DFT results

* MgPb₂SSe₂ in Cmc2₁: GGA-PBEsol mass density 6.593 g/cc, average distance from each atom to its closest neighbor 2.638 Å, lattice constant a 17.11 Å, lattice parameter b 6.088 Å, c lattice constant 6.080 Å, average nearest-neighbor distance at the 4-coordinate Pb site 2.965 Å
* Ti8AgAuIn6 in I4/mmm: r²SCAN mass density 7.763 g/cc, average distance from each atom to its closest neighbor 2.924 Å, lattice constant a 4.194 Å, c lattice constant 33.48 Å, average nearest-neighbor distance at the 12-coordinate In site 2.988 Å
* InNiF₆ (indium nickel fluoride) in R-3, spins alternating (10-11) planes: GGA-PBEsol mass density 4.757 g/cc, average distance from each atom to its closest neighbor 1.890 Å
* ordered Cd₀.₅Hg₀.₅Se₀.₂₅Te₀.₇₅ in Ima2: r²SCAN mass density 6.663 g/cc, average distance from each atom to its closest neighbor 2.757 Å, lattice constant a 9.161 Å, lattice parameter b 9.152 Å, c lattice constant 12.93 Å
* TiVSi in P4/nmm: r²SCAN mass density 4.892 g/cc, average distance from each atom to its closest neighbor 2.536 Å, lattice constant a 3.523 Å, c lattice constant 6.942 Å, average nearest-neighbor distance at the 8-coordinate V site 2.511 Å
* HfNbGaC (hafnium niobium gallium carbide) in P-6m2: r²SCAN mass density 9.650 g/cc, average distance from each atom to its closest neighbor 2.384 Å, lattice constant a 3.191 Å, c lattice constant 13.78 Å, average nearest-neighbor distance at the 3-coordinate Hf site 2.239 Å
* intermetallic ScPt₅In₂ in I4/mmm: r²SCAN mass density 15.51 g/cc, average distance from each atom to its closest neighbor 2.814 Å, lattice constant a 4.136 Å, c lattice constant 15.65 Å, average nearest-neighbor distance at the 12-coordinate Pt site 2.873 Å
* intermetallic RhCoAl₂ in Fm-3m: r²SCAN mass density 7.281 g/cc, average distance from each atom to its closest neighbor 2.519 Å, lattice constant a 5.817 Å, average nearest-neighbor distance at the 8-coordinate Co site 2.519 Å
* ScMo₂B₆ (scandium molybdenum boride) in P6/mmm: r²SCAN mass density 6.202 g/cc, average distance from each atom to its closest neighbor 1.984 Å, lattice constant a 5.305 Å, c lattice constant 6.628 Å, average nearest-neighbor distance at the 12-coordinate Mo site 2.415 Å
* Ga2AlB2P5 in R3m: r²SCAN mass density 3.394 g/cc, average distance from each atom to its closest neighbor 2.137 Å, lattice constant a 3.604 Å, c lattice constant 89.48 Å, average distance from the P site to its first coordination shell 2.212 Å
* Si in Pm-3m, +1.5% biaxial strain in the (001) plane: GGA-PBEsol (remark: doubtful: the k-mesh, or the interpolation on it, may be too coarse) mass density 2.844 g/cc, average distance from each atom to its closest neighbor 2.512 Å, min. Si–1NN distance 2.512 Å, lattice strain Δd/d0 of the (001) planes -0.216 %; vs expt.: unstrained Si (diamond, Fd-3m): density = 2.34 g/cm³ (theoretical (fully dense))
* In2Al2NAs3 in P3m1: r²SCAN mass density 4.902 g/cc, average distance from each atom to its closest neighbor 2.317 Å, lattice constant a 3.966 Å, c lattice constant 12.99 Å, average nearest-neighbor distance at the 4-coordinate N site 2.203 Å